First-principles data

formula, space group, functional, atomic volume [Å^3/atom]
Tl2NiMnO6, R3, r2SCAN+U, 11.8
rhombohedral NHF6, R3m, r2SCAN+rVV10, 10.3